Computed values

compound	space group	case	functional	remark	result
Fe6Co	-	(11-20) film, about 10 Å thick ({321} on the underlying cubic axes), with Ru for the outermost Fe	DFT-PBEsol	-	density of states N(E) averaged over approximately EF ± 0.2 eV 1.204 states/eV per atom; spin polarisation near the Fermi level 3.66 %; largest local spin magnetic moment μ_spin 2.672 Bohr magnetons
trigonal Mo5Ta	P-3m1	(10-10)-oriented surface, d_slab = 3.9 Å	hybrid DFT (HSE06)	-	density of states N(E) averaged over approximately EF ± 0.2 eV 0.777 states/eV per atom
rhombohedral Pt2V3Nb3	R32	(10-10)-oriented surface, d_slab = 10.1 Å	hybrid DFT (HSE06)	-	density of states N(E) averaged over approximately EF ± 0.2 eV 0.743 states/eV per atom
MgAg2Cu	Fm-3m	(110) surface, 8.9 Å film	DFT (r2SCAN)	-	density of states N(E) averaged over approximately EF ± 0.2 eV 0.383 states/eV per atom
InZnPt	-	thin film exposing the (110) face, thickness ≈ 11 Å, Ga substituted for the outermost In	HISS	doubtful	density of states N(E) averaged over approximately EF ± 0.2 eV 0.378 states/eV per atom
tetragonal CuAg2SbTe4	I-42m	(100)-oriented surface, d_slab = 9.3 Å	DFT-PBEsol	-	density of states N(E) averaged over approximately EF ± 0.2 eV 0.661 states/eV per atom
CuIr	-	thin film exposing the (100) face, ~11 Å thick ({111} of the parent cubic lattice), outermost Cu replaced by Ag	HISS	-	density of states N(E) averaged over approximately EF ± 0.2 eV 0.743 states/eV per atom
orthorhombic Ga2NiY	Cmcm	(001)-oriented surface, d_slab = 13.1 Å	SOGGA	-	density of states N(E) averaged over approximately EF ± 0.2 eV 0.683 states/eV per atom
hexagonal In3Ti3Sc	P6_3/m	(10-11)-oriented surface, d_slab = 7.8 Å	SG4	-	density of states N(E) averaged over approximately EF ± 0.2 eV 1.177 states/eV per atom
tetragonal IrYSi3	I4mm	(100)-oriented surface, d_slab = 6.2 Å	hybrid DFT (HSE06)	-	density of states N(E) averaged over approximately EF ± 0.2 eV 0.263 states/eV per atom
MgZrZn2	P4/mmm	(110) surface, 6.5 Å film	r2SCAN+SOC	-	density of states N(E) averaged over approximately EF ± 0.2 eV 0.718 states/eV per atom
hexagonal RhTiAs	P-62m	(10-10)-oriented surface, d_slab = 11.1 Å	r2SCAN+SOC	-	density of states N(E) averaged over approximately EF ± 0.2 eV 0.801 states/eV per atom
tetragonal ZnNiPt2	I4/mmm	(100)-oriented surface, d_slab = 5.8 Å	DFT-PBEsol	-	density of states N(E) averaged over approximately EF ± 0.2 eV 1.045 states/eV per atom; spin polarisation near the Fermi level -31.75 %; largest local spin magnetic moment μ_spin 0.571 Bohr magnetons
tetragonal Y2CaO2	I4/mmm	(100)-oriented surface, d_slab = 9.7 Å	r2SCAN+D3(BJ)	doubtful	density of states N(E) averaged over approximately EF ± 0.2 eV 0.592 states/eV per atom
monoclinic ReMo2WSe8	Pm	isolated sheet, 2 monolayers	r2SCAN+D3(BJ)	-	density of states N(E) averaged over approximately EF ± 0.2 eV 0.427 states/eV per atom
tetragonal In4Rh	P4/mmm	(001)-oriented surface, d_slab = 17.9 Å	WC	-	density of states N(E) averaged over approximately EF ± 0.2 eV 0.505 states/eV per atom
rhombohedral Pb3Ba	R-3m	(0001)-oriented surface, d_slab = 5.7 Å	DFT (LDA)	-	density of states N(E) averaged over approximately EF ± 0.2 eV 0.493 states/eV per atom
tetragonal SnInAu4Sb2	I4/mmm	(100)-oriented surface, d_slab = 14.1 Å	DFT-PBEsol	doubtful	density of states N(E) averaged over approximately EF ± 0.2 eV 0.485 states/eV per atom
trigonal CrMo2VN4	P3m1	-	r2SCAN+rVV10	-	density of states N(E) averaged over approximately EF ± 0.2 eV 0.396 states/eV per atom
tetragonal MnMoTa2	P4/mmm	-	hybrid DFT (HSE06)	-	density of states N(E) averaged over approximately EF ± 0.2 eV 0.623 states/eV per atom; average vF 4.988 10⁵ m/s
hexagonal Hf4C2SbAs	P-6m2	(11-20)-oriented surface, d_slab = 6.7 Å	r2SCAN+D3(BJ)-ATM	-	density of states N(E) averaged over approximately EF ± 0.2 eV 0.505 states/eV per atom
rhombohedral Zr2PS2	R-3m	isolated sheet, 2 monolayers	DFT (r2SCAN)	-	density of states N(E) averaged over approximately EF ± 0.2 eV 0.371 states/eV per atom
tetragonal Al4CoRu3	I4/mmm	-	PBEsol+SOC	-	density of states N(E) averaged over approximately EF ± 0.2 eV 0.665 states/eV per atom
cubic Pd12W	Im-3	(001)-oriented surface, d_slab = 11.0 Å	HSEsol	-	density of states N(E) averaged over approximately EF ± 0.2 eV 0.473 states/eV per atom
hexagonal Al3Zn4	P6_3/m	(0001)-oriented surface, d_slab = 11.5 Å	DFT-PBEsol	doubtful	density of states N(E) averaged over approximately EF ± 0.2 eV 0.366 states/eV per atom
tetragonal Al4Ru5Nb	P4/mmm	(110)-oriented surface, d_slab = 8.6 Å	HSEsol+SOC	-	density of states N(E) averaged over approximately EF ± 0.2 eV 0.458 states/eV per atom
Ti4Ru5Sn	P4/mmm	-	DFT-PBEsol	-	density of states N(E) averaged over approximately EF ± 0.2 eV 0.212 states/eV per atom
cubic Zn2PtZr	F-43m	(110)-oriented surface, d_slab = 8.9 Å	DFT (LDA)	-	density of states N(E) averaged over approximately EF ± 0.2 eV 0.743 states/eV per atom
hexagonal TiZr2HfN4	P-6m2	-	DFT-PBEsol	-	density of states N(E) averaged over approximately EF ± 0.2 eV 0.281 states/eV per atom; isotropic shear modulus μ (Hill approximation) 157.1 GPa; isotropic Young's modulus in the Voigt–Reuss–Hill (VRH) scheme 394.8 GPa; C11 518.5 GPa; C12 152.0 GPa; C13 129.7 GPa
orthorhombic Ni4Ru	Immm	(001)-oriented surface, d_slab = 6.2 Å	DFT (r2SCAN)	-	density of states N(E) averaged over approximately EF ± 0.2 eV 1.109 states/eV per atom
CaMgYZn	P4mm	(110) surface, 12.6 Å film	r2SCAN+SOC	-	density of states N(E) averaged over approximately EF ± 0.2 eV 0.890 states/eV per atom
monoclinic ReTa2S5Se	Cm	isolated sheet, 1L	rVV10	-	density of states N(E) averaged over approximately EF ± 0.2 eV 0.457 states/eV per atom